Computed values

crystal & symmetry & method & remark & energy of mixing from ZrSnO4 and HfSnO4 in the C2/c structure [meV/atom] \\
\hline
HfZrSn2O8 & C2 & hybrid DFT (HSE06) & doubtful: it includes the strain energy of another functional's geometry & 0.324 \\